First-principles data

Calculations on GaGe3C3N (Pm, monoclinic) with HSE yield an average distance between Ge and its 4 nearest neighbours of 1.955 angstrom.
With GGA-PBEsol, we obtain for NaSi3Ge3 (Cmc2_1, orthorhombic) an average distance between Ge and its 4 nearest neighbours of 2.441 angstrom.
Calculations on Ba2Sr2PbGeS8 (Pm, monoclinic) with r²SCAN yield an average distance between Ge and its 4 nearest neighbours of 2.220 angstrom and an average distance between Pb and its 4 nearest neighbours of 2.455 angstrom.
Calculations on Sn3Ge2Si7 (Cm, monoclinic) with GGA-PBEsol yield an average distance between Ge and its 4 nearest neighbours of 2.436 angstrom.
With HSE, we obtain for ordered MgSi0.5Ge0.5P0.5As1.5 (P1, triclinic) an average distance between Ge and its 4 nearest neighbours of 2.409 angstrom.
Calculations on ordered Cu2CdSi0.5Ge0.5Se2Te2 (P1, triclinic) with HSE yield an average distance between Ge and its 4 nearest neighbours of 2.497 angstrom.
Calculations on Si2GeO6 (C2) with r²SCAN (remark: doubtful: two programs disagree under PBEsol) yield an average distance between Ge and its 4 nearest neighbours of 1.737 angstrom.
Calculations on PbSi2Ge2O9 (Ama2) with r²SCAN yield an average distance between Ge and its 4 nearest neighbours of 1.747 angstrom.
With r²SCAN, we obtain for Si3Ge2C (Cmc2_1, orthorhombic) an average distance between Ge and its 4 nearest neighbours of 2.388 angstrom.
With r²SCAN, we obtain for ZnSnGeO5 (C2/c, monoclinic) an average distance between Ge and its 4 nearest neighbours of 1.763 angstrom.
Calculations on CaAlGeO4F (C2/c, monoclinic) with HSE yield an average distance between Ge and its 4 nearest neighbours of 1.751 angstrom.
With HSE, we obtain for ordered ZnGeP1.5Sb0.5 (C2, monoclinic) an average distance between Ge and its 4 nearest neighbours of 2.414 angstrom.
Calculations on ordered Sn0.5Si0.3Ge0.2 (Cm, monoclinic) with r²SCAN yield an average distance between Ge and its 4 nearest neighbours of 2.544 angstrom and an average distance between Si and its 4 nearest neighbours of 2.550 angstrom.
Calculations on ordered ZnSnSi0.5Ge0.5O5 (C2, monoclinic) with r²SCAN yield an average distance between Ge and its 4 nearest neighbours of 1.756 angstrom and an average distance between Si and its 4 nearest neighbours of 1.644 angstrom.
Calculations on ordered Sr2Si0.75Ge0.25O4 (P1, triclinic) with HSE yield an average distance between Ge and its 4 nearest neighbours of 1.747 angstrom.
With r²SCAN, we obtain for ordered PdSi2.5Ge0.5P2 (P1, triclinic) an average distance between Ge and its 4 nearest neighbours of 2.356 angstrom.
With r²SCAN, we obtain for ordered Cu2HgSn0.5Ge0.5S4 (Amm2, orthorhombic) an average distance between Ge and its 4 nearest neighbours of 2.271 angstrom.
Calculations on GeC2N4 (Pn-3m) with HSE (remark: doubtful: two programs disagree under PBEsol) yield an average distance between Ge and its 4 nearest neighbours of 1.765 angstrom.
Calculations on ordered Cu2ZnSn0.5Ge0.5Se4 (Amm2, orthorhombic) with r²SCAN yield an average distance between Ge and its 4 nearest neighbours of 2.434 angstrom.
Calculations on SnGe2Si3C2 (Cm) with r²SCAN yield an average distance between Ge and its 4 nearest neighbours of 2.183 angstrom and an average distance between Sn and its 4 nearest neighbours of 2.419 angstrom.
Calculations on Zn4Si3GeAs8 (C2) with r²SCAN yield an average distance between Ge and its 4 nearest neighbours of 2.499 angstrom and an average distance between Si and its 4 nearest neighbours of 2.391 angstrom.
Calculations on Zn3SiGe2P6 (C2, monoclinic) with HSE yield an average distance between Ge and its 4 nearest neighbours of 2.355 angstrom and an average distance between Si and its 4 nearest neighbours of 2.277 angstrom.
Calculations on ordered CdPtSi0.5Ge0.5 (Pmc2_1, orthorhombic) with r²SCAN yield an average distance between Ge and its 4 nearest neighbours of 2.600 angstrom.
With HSE, we obtain for SiGeO4 (C2221) an average distance between Ge and its 4 nearest neighbours of 1.727 angstrom.
With r²SCAN, we obtain for ordered Sn3.5Ge0.5Si3C (Pm, monoclinic) an average distance between Ge and its 4 nearest neighbours of 2.496 angstrom and an average distance between Sn and its 4 nearest neighbours of 2.551 angstrom.
With r²SCAN, we obtain for ordered Sn0.25Ge0.25Si3.5C (Pm, monoclinic) an average distance between Ge and its 4 nearest neighbours of 2.090 angstrom and an average distance between Sn and its 4 nearest neighbours of 2.240 angstrom.
With r²SCAN, we obtain for BaSrGeS4 (P2_1/m, monoclinic) an average distance between Ge and its 4 nearest neighbours of 2.208 angstrom.
Calculations on ordered MgSi0.25Ge0.75P0.5As1.5 (P1, triclinic) with HSE yield an average distance between Ge and its 4 nearest neighbours of 2.406 angstrom.
With HSE06+D3, we obtain for ordered Si0.25Ge0.75SSe (P1, triclinic) an average distance between Ge and its 4 nearest neighbours of 2.291 angstrom.